{"compound": "In2SeS", "space_group": "P3m1", "system": "P3m1 order with 33% unlike pairs", "method": "PBE+D3(BJ)", "energy relative to the P6̄m2 ordering with 33% unlike pairs [meV per atom]": 0.005}